Computed values

formula	space group	system	theory	remark	result
Zr2VRe3	No. 166	-	DFT-r2SCAN	-	volume 17.1 Å³ per atom
Al2Si2Se7	C2	-	DD-RSH-CAM with spin-orbit coupling	-	computed excess of the least direct gap over the band gap by DD-RSH-CAM 0.10 eV
Rb2KBiO3	No. 198	-	DFT-HSE06	-	formation energy -1.30 eV per atom
Sb3AtI9Br5Cl18	No. 1	-	DFT-HSE06	-	computed band gap 1.52 eV
Ba3NTe	No. 194	-	DFT-r2SCAN	-	formation energy -1.11 eV per atom
Cd5Sn3Ge2N10	No. 33	-	DFT-r2SCAN	-	Young's modulus 156 GPa
sulvanite-type Cu3TaS4	No. 215	(100)-oriented surface, slab: large	the study of adsorption in HSE06+D4 (starting from r2SCAN's structures)	-	adsorption energy of CO by HSE06+D4 -1.41 eV
Rb2LiAlAs2	Ibam	-	HSE06+D3	-	computed band gap 2.51 eV
RbTaTeO6	No. 74	-	QSGW	-	least direct gap by QSGW 6.32 eV
NbNi3	No. 194	-	DFT-r2SCAN	-	density 9.28 g/cm³; energy above competing phases 16 meV/atom; cohesive energy 5.36 eV/atom; states at Fermi level 0.54 per eV per atom
Mn3In2Cl8	No. 166	-	r2SCAN+rVV10	-	volume 26.9 Å³ per atom
(CO2)(SO2F2)	No. 101	(203)-oriented surface	r2SCAN+rVV10	-	surface energy 0.11 J/m²
LiYMgN2	No. 156	-	DFT-r2SCAN	-	bulk modulus 133 GPa
AgSbO3	No. 227	element: Ag, temperature: 600, vacancies: 4	PET-MAD corrected by r2SCAN, by classical dynamics	-	activation energy of Ag's diffusion with 4% of its sites empty, in dynamics under a potential corrected by DFT 0.32 eV
TaW2Pd	No. 129	-	r2SCAN, quasi-harmonic to first order	-	thermal expansion along c at 300 K by r2SCAN 8.6 10⁻⁶/K
Li4NiHfO6	No. 5	(10-1)-oriented surface, spin-unpolarized	DFT-r2SCAN	-	ionization potential 5.43 eV
HoHI2	No. 194	-	r2SCAN+rVV10	-	formation energy -1.39 eV per atom
Ra2ZnTeO6	Fm-3m	-	DFT-r2SCAN	-	volume 14.2 Å³ per atom
HfAl2P2Se2	No. 164	-	DFT-r2SCAN	-	net magnetic moment 0.00 μB per atom
LaPdGa	No. 62	H at an interstitial site (H_i)	DFT-r2SCAN	-	binding energy of one added H atom 0.18 eV; volume that one added H atom takes up 4.3 Å³; change of the cell's net moment with one H atom added 0.00 μB
Cu2BeSiTe4	No. 7	H at an interstitial site (H_i)	r2SCAN+rVV10, against HSE06's band edges	-	defect's donor level, below the conduction-band bottom 1.05 eV; defect's acceptor level, above the valence-band top 0.26 eV; defect's deepest level, from the nearer band edge 0.26 eV; formation energy of interstitial H⁺ at the valence-band top 1.57 eV
Tl2Mg2S3	R-3m	-	DFT-PBEsol	-	net magnetic moment 0.00 μB per atom
Mg2NiZn2Ge	No. 12	-	RPBE	-	adsorption energy of H by RPBE -0.03 eV
Fe2TiO5	No. 36	-	r2SCAN+U	-	largest atomic moment 3.89 μB; magnetisation 0.00 T; lead of parallel spins over the best other order -159 meV per magnetic atom
GaAl2N3	I-4m2	(116) surface	DFT-r2SCAN	-	surface energy 2.35 J/m²
Y2Si4N7	No. 1	-	DFT-r2SCAN	-	net magnetic moment 0.00 μB per atom
KPt8	R-3m	-	a learned potential, on a structure that the potential relaxed and DFT didn't	-	volume by a learned potential, on a structure that it relaxed and DFT didn't 17.95 Å³ per atom; formation energy by a learned potential, on a structure that it relaxed and DFT didn't 0.192 eV per atom; energy above rivals by a learned potential, on a structure that it relaxed and DFT didn't 233 meV per atom
NaPd2PtSi2	No. 44	-	DFT-r2SCAN	-	formation energy -0.67 eV per atom
Ta4NbRe5	No. 139	-	DFT-r2SCAN	-	shear modulus 156 GPa; Young's modulus 398 GPa
LiSrCuGeSe4	I-4	-	HSEsol	-	net magnetic moment 0.00 μB per atom
NaLi2Al3Sb2Te2Br2	No. 115	-	r2SCAN+rVV10	-	shear modulus 11 GPa; Young's modulus 30 GPa
CoSc5S4	No. 87	(001)-oriented surface	DFT-r2SCAN	on (001), with the saddle 0.47 eV below the gas	barrier to splitting gaseous NH3 in r2SCAN 0.00 eV